Computed values

r2SCAN gives cobalt substituting for manganese in Heusler AlFe2Mn (substituted fraction x = 1/8) (remark: not the ground state; doubtful) a ΔE_sub of -0.79 eV.
PBEsol predicts that gallium substituting for zinc (site 1 of 3) in tetragonal RhPd4Zn5 intermetallic (space group #123) (substituted fraction x = 1/20) has a ΔE_sub of -0.15 eV.
PBEsol gives gold substituting for iridium (14-fold site) in tetragonal scandium iridium phosphide Sc2Ir5P2 (space group #123) (substituted fraction x = 1/20) a ΔE_sub of -0.10 eV.
r2SCAN predicts that Cd substituting for Zn in BaAuZn2Si (space group I4mm) (1 in 10) has a ΔE_sub of 0.08 eV.
MACE-MPA-0 (machine-learned potential) predicts that chlorine substituting for tellurium in tetragonal ordered Mg0.5Hg0.5Te (space group #122) (substituted fraction x = 1/20) has a ΔE_sub of -1.10 eV.
r2SCAN gives manganese substituting for chromium (next to 8 Cr) in rhombohedral V3Cr4 intermetallic (space group #148) (substituted fraction x = 1/16) a ΔE_sub of -0.10 eV.
r2SCAN predicts that selenium substituting for tellurium in tetragonal titanium tin telluride TiSnTe4 (space group #82) (substituted fraction x = 1/32) has a ΔE_sub of -0.52 eV.
MS0 gives lutetium substituting for tantalum in alpha-ditantalum carbide (space group #164) (substituted fraction x = 1/18) (remark: doubtful: it includes the strain energy of another functional's geometry) a ΔE_sub of 1.27 eV.
LDA gives Sc substituting for Mg in MgMo3S4 (space group P-1) (1 in 4) (remark: doubtful: it includes the strain energy of another functional's geometry) a ΔE_sub of -0.96 eV.
r2SCAN predicts that phosphorus substituting for selenium (next to 3 Cu and 1 Ta) in tetragonal copper tantalum niobium selenide Cu6TaNbSe8 (space group #119) (substituted fraction x = 1/16) has a ΔE_sub of 1.53 eV.
HSE06 predicts that antimony substituting for sulfur in triclinic ordered PbS0.25Se0.75 (space group #2) (substituted fraction x = 1/4) (remark: doubtful: it includes the strain energy of another functional's geometry) has a ΔE_sub of 1.98 eV.
PET-MAD-S 1.6+D3(BJ) (machine-learned potential) gives tin substituting for arsenic (next to 4 In) in orthorhombic AlAs2In3Sb2 (space group #25) (substituted fraction x = 1/8) a ΔE_sub of 1.30 eV.